Simulation summary

r2SCAN+rVV10 run on otherwise hydrogen-terminated Ge(001) 2x1 surface, reaction B2H6(g) → BH3* + BH3(g) (dissociative adsorption; one BH3 stays on the Ge atom) at the two atoms of one dimer (bare Ge and bare Sn), 2.56 nm² slab cell finished: d_B-Ge (new bond, final state) = 2.08 Å
DFT-LDA run on untwisted (0°) GaS bilayer with AbbA BccB interlayer registry, under -2% biaxial strain, stacking listed bottom to top, anions in uppercase (remark: not checked against measurements) finished: interlayer gap Δz between the interfacial atomic planes = 3.049 Å, potential step ΔV (upper minus lower vacuum) = -24.9 mV, rigid-layer shear (C) mode frequency = 16.0 1/cm, interlayer breathing frequency ωLB in the rigid-layer model = 29.0 1/cm, mean on-site electrostatic potential of the top layer with respect to that of the bottom layer = -24.7 mV
ωB97M-V/C-PCM//B3LYP-D4 run on the aqueous cleavage of the Si-N bond of Si(NH2)F2-NHSiH3 (a cluster model of silicon nitride) by HO2⁻ (keeping its O-O bond), 3 further explicit waters, etchant at 1 mol/L, associative path (remark: this method missed its lab check) finished: G_rel of the 3rd intermediate (adduct, T = 25 °C, zero at isolated reactants) = -40.7 kJ/mol, ΔG(TS4) vs. separated reactants (H transfer, 25 °C) = -20.7 kJ/mol, ΔG(INT4) vs. separated reactants (adduct, 25 °C) = -30.5 kJ/mol, Gibbs free energy at 25 °C of the fifth transition structure (breaking Si–N bond) referenced to the infinitely separated reactants = -2.7 kJ/mol, free energy of the product complex with respect to the isolated reactants at 25 °C = -52.4 kJ/mol
r²SCAN run on non-crystalline In-Ga oxide of metal composition In:Ga = 2:1, O atom (neighbours Ga at 2.03 Å (which has 5 O), In at 2.08 Å (4 O), In at 2.14 Å (6 O); 2.39 Å from the defect) at an O vacancy (charge +2; the missing O was bonded to 4 In; nearest metals In at 2.2 Å, In at 2.4 Å, In at 2.6 Å, In at 2.7 Å and In at 3.5 Å) (remark: such values missed their lab check; a learned potential made the glass) finished: electric quadrupole coupling constant C_Q of the O-17 nucleus = 3.94 MHz, quadrupolar asymmetry = 0.41
one-shot HSE06 on r2SCAN+rVV10 orbitals and geometries run on substrate-free ZrO2 film 2 cation layers thick, cut parallel to the (110) plane of the tetragonal P42/nmc crystal, 3.6 × 3.6 × 5.2 Å cell setting, bare surfaces, lateral lattice parameters relaxed, areas from the unrelaxed slab (remark: not checked against measurements; the film left that phase as it relaxed, and what it became depends on the search; the k-mesh can miss a band edge) finished: ionisation potential averaged over the two faces = 9.36 eV, mean electron affinity of the two faces = 3.03 eV, calculated bandgap energy (counting any surface states) = 6.33 eV
rev-vdW-DF2 run on SiCl4 adsorbate on the Si-terminated (111) surface of CoSi2 precovered with 3.4 C₅H₅ per nm², simulation cell of 1.49 nm² in the surface plane (remark: this method missed its lab check on clean surfaces; the search may have missed a lower arrangement of the layer; the clean surface's cell may differ in width) finished: adsorption energy relative to that on the clean surface (positive = destabilized) = -0.02 eV
PBEsol on HSE06 geometries run on GaP, N-vacancy pair (N(P)–V(Ga)), charge -2, spin 1/2, about C1 symmetry, nucleus: P with 3 Ga at 2.34 to 2.37 Å, with the most spin (remark: the isotropic part lacks core polarization; in a test radical the isotropic part was over 25% off the all-electron value) finished: ³¹P isotropic hyperfine interaction a_iso = 420 MHz, anisotropic part of the ³¹P hyperfine tensor, (A∥ − a_iso)/2 = 103 MHz
rev-vdW-DF2 run on surface reaction CH3CH(CH3)NC(CH2)NCH(CH3)CH3* → CH3CH(CH3)NC(CH2)NC(CH3)CH3* + H* over η2-CuAl(001) (Al/Cu termination, b < c < a setting) (remark: not checked against measurements) finished: reaction energy at infinite separation of the adsorbed species = 0.60 eV
r²SCAN run on initially clean Si(100)-p(2×2) (asymmetric dimers) with 1.7 H/nm² added, recoil ejection of SiH from the surface, SiH recoiling as a unit along the outward normal, bound to the surface by 3 Si–Si bonds, its Si initially 1.38 Å below the uppermost atom, 1.18 nm² supercell at 0 K (remark: this method missed its lab check on differences between elements' cohesive energies) finished: frozen-fragment dissociation energy for loss of neutral SiH = 6.89 eV
harmonic transition-state theory on r2SCAN+rVV10//rev-vdW-DF2 run on reaction Pt(CH3)3(Cp)* → Pt(CH3)3* + (Cp)* on Si-terminated PtSi(011) (axes b < a < c) precovered with 17.7 Pt per nm², simulation cell of 1.58 nm² in the surface plane (remark: the same calculation in rev-vdW-DF2 missed its lab check on clean surfaces' barriers; the barrier may be far too high, as the path may not begin at the reactant's lowest pose; the surface itself rearranges; may be too fast, as any rise to the separated fragments isn't counted) finished: log10 of the reactive sticking probability at 300 °C = 0.0
r²SCAN run on ordered Hf0.5Zr0.5O2 in Pc, no. 7, F-H pair (F(O)–H(i)), O site, 1 Hf + 2 Zr neighbours at a mean 2.11 Å, net moment 0 μB at charge 0 and 1 μB at charge -1 (remark: one charge is never the lowest (negative U); from an extrapolated curve; such barriers missed their lab check, and real ones can be far lower) finished: height of the crossing point above the initial-state minimum in the configuration coordinate diagram, electron capture at q = 0 = 0.14 eV, non-radiative electron-capture barrier by Marcus theory, starting from charge state 0 = 0.15 eV
r2SCAN+rVV10//rev-vdW-DF2 run on surface reaction cyclo[CH(SiH3)CHCHCHCH]* → (Cp)* + SiH3* on ZrSi2(021) (Si-terminated, lattice axes ordered c < a < b) (remark: not checked against measurements) finished: reaction energy at infinite separation of the adsorbed species = -0.76 eV
r²SCAN run on substitutional Au on the Ta site in amorphous TaB2, averaged over sites (remark: a learned potential made the glass) finished: Au Bader charge = -0.44 e, Bader atomic volume of Au = 17.2 Å3, on-site magnetic moment of Au = 0 μB, NN distance around Au = 2.18 Å
rev-vdW-DF2//r2SCAN+rVV10 run on beta-PbF2 (111), reaction Pb* + 2 F* + H2(g) → Pb vacancy + PbHF(g) + HF(g) at a top Pb atom (originally bonded to 7 F), lateral cell area of 1.35 nm² (remark: r2SCAN+rVV10 missed its lab check on which materials etch; may include a rearrangement of the surface; the vacancy's form may be peculiar to r2SCAN+rVV10) finished: energy change of the overall reaction per etched atom = 4.57 eV
harmonic transition-state theory on rev-vdW-DF2 run on the reaction cyclo[C(CH3)CH2CH2CH2CH]* → cyclo[C(CH3)CH2CH2CHCH]* + H* on Ir(100) (remark: this method missed its lab check on barriers) finished: log10 k_fwd (s⁻¹) at 200 °C = 9.9, log10 k_fwd (s⁻¹) at 300 °C = 10.4, log10 k_fwd (s⁻¹) at 400 °C = 10.8, base-10 logarithm of the per-site reverse rate constant in s⁻¹ at 300 °C and unit coverages = 5.4, log10 of the reactive sticking probability at 300 °C = 0.0
r²SCAN run on GaSb in F-43m, no. 216, substitutional Cd on the Ga site at the Ga-core 90° Shockley partial, Burgers vector 1/6⟨112⟩, line along ⟨110⟩, glide plane (111), core structure: glide set, with the double-period reconstruction, one defect per 17.3 Å of line (remark: this method missed its lab check in Si; includes the potential of a charged line, which depends on the cell) finished: binding energy to the dislocation in charge state -1 (positive = attractive) = 0.17 eV
r2SCAN ΔSCF on r2SCAN+rVV10 geometries run on pristine GaN (10-10) facet, O atom (bonded to N, and to Ga of the surface) of intact adsorbed N2O, 1.01 nm⁻² coverage (remark: its lab check passed, but had no case like this) finished: EB(O 1s) (adsorbate-free surface E_vac = 0, calibrated to one experimental line) = 536.40 eV
rev-vdW-DF2 run on O migration toward the Si-terminated (111) face of NiSi2 from below, O coverage 5.9 atoms/nm² (3 per cell), most weakly bound atom moving from its most stable subsurface site (depth ≤ 2.58 Å) to its most stable surface site, the rest staying adsorbed (remark: not checked against measurements; the layer reconstructs the surface, and other reconstructions may be lower; a whole plane shifted sideways, so it may depend on the slab's size; the saddle leads to a state with a displaced host atom; not the effective barrier, as the route passes a lower minimum that would trap the atom) finished: transition-state energy relative to the initial state, excluding zero-point energy = 0.22 eV
ωB97M-V//ωB97X-D3(BJ) run on intermediate of the gas-phase silylation Cu(dmap)2 + SiH2Cl2 → Cu(SiHCl2)(dmap) + Hdmap, doublet, whose only reacting bonds are the old Cu-O and the new H-O; Hdmap: 1-dimethylamino-2-propanol, dmap: 1-dimethylamino-2-propoxide (remark: not checked against measurements) finished: enthalpy change from the free reactants at 298 K = 36.1 kJ/mol
GGA-PBEsol run on sigma-5 (310)[001] symmetric tilt grain boundary in fcc Al with Ga impurity, solute coverage of one atom per 1.01 nm² (remark: only its sign in r2SCAN was checked against measurements) finished: Rice-Wang change in cleavage work per impurity atom (negative when embrittling), impurity left in place on cleavage = -0.26 eV
harmonic transition-state theory on optB88-vdW//rev-vdW-DF2 run on CCHCHCHC* → CCHCHCC* + H* on Al-precovered Al/Co-terminated CoAl(110) (13.2 Al/nm²), simulation cell of 0.91 nm² in the surface plane (remark: the same calculation in rev-vdW-DF2 missed its lab check on clean surfaces' barriers; the surface itself rearranges) finished: log10 k_fwd (s⁻¹) at 200 °C = 0.2, log10 k_fwd (s⁻¹) at 300 °C = 2.5, log10 k_fwd (s⁻¹) at 400 °C = 4.2, base-10 logarithm of the per-site reverse rate constant in s⁻¹ at 300 °C and unit coverages = 3.5
r2SCAN with half a core hole run on non-crystalline In-Ga oxide of metal composition In:Ga = 1:1, O atom (neighbours Ga at 1.88 Å (which has 4 O), In at 2.05 Å (4 O), In at 2.13 Å (5 O)), melt-quench model no. 7, without defects, 1 eV smearing, energy calibration from the experimental ZnO peak position (remark: not checked against measurements; a learned potential made the glass) finished: peak absorption cross section at the oxygen K edge (1st peak out of 2) = 1.12 Mb, σ_abs at O K-edge peak 2 of 2 = 0.94 Mb
LC-ωPBE-D3(BJ)/SMD//B3LYP-D4 run on hydrolysis of the Si–N bond in the silicon nitride cluster model Si(OH)3-NHSiH3 by water in aqueous solution, associative mechanism in pure water, 2 extra explicit H2O, alternative to the lowest-energy path found (remark: this method missed its lab check; ωB97M-V's Si-N barriers are far below those from measured etch rates) finished: overall free-energy barrier ΔG‡ (25 °C, largest climb from the reactants or any earlier minimum) = 100.6 kJ/mol
HSE06 on r2SCAN geometries run on single interstitial Rh atom in a-TeO2, net charge 0, mean of per-cell minimum-energy sites (remark: not checked against measurements; a learned potential made the glass) finished: solution energy referenced to the isolated Rh atom = -3.35 eV